Calculations on a surface Al atom (bonded to F and 3 N; 1.7 Å below the adsorbate-free surface's top heavy atom) beside intact adsorbed NH3 on (0001)-oriented AlN with three-quarters of a monolayer of fluorine atoms, referenced to the topmost aluminum layer (surface coverage 1.00 nm⁻²) with r2SCAN ΔSCF on r2SCAN+rVV10 geometries (remark: its lab check passed, but had no case like this; the slab has an unscreened polarization field; a bond of the surface opens) yield a final-state (screening) part of the Al 2p3/2 shift (relative to the substrate's own line) of 0.41 eV.